DFT results

FeRhCu2 in I-4m2
functional: MACE-MPA-0 (machine-learned potential)
wavenumber of the lowest-lying optical phonon at the Brillouin zone centre (negative if imaginary): 133.3 cm⁻¹